N$_2$ on fluorinated α-Al$_2$O$_3$(0001) with 15.3 bridging F/nm², molecular adsorption, coverage 0.73 nm⁻²
functional: r²SCAN+rVV10
shortest nonbonded distance from adsorbate N to surface F: 3.05 Å
largest change in N-N bond length on adsorption: 0.000 Å